First-principles data

interstitial B at the metastable form of the Σ5 (310)[001] symmetric tilt grain boundary in θ-CuAl2, lowest-energy site, one solute atom per 0.91 nm² by r2SCAN → minimum B-Al distance from the solute 2.11 angstrom, minimum B-Cu distance from the solute 2.41 angstrom, B solute Voronoi volume 12.0 Å^3
B interstitial at the coincidence-site-lattice interface between RuAl(110) and Ta-terminated TaN(0001) with the WC structure, ground-state solute site, one solute per 1.51 nm² of interface, lattice-matched at 6:10 surface cells with a 24.7° twist, TaN strained by 1.6% and -0.5% by r2SCAN (remark: an idealized interface, with no sites tried inside the TaN) → minimum B-Al distance from the solute 2.08 angstrom, minimum B-Ru distance from the solute 2.13 angstrom, minimum B-Ta distance from the solute 2.27 angstrom, net Bader charge of the B solute -1.75 e, B solute Voronoi volume 9.7 Å^3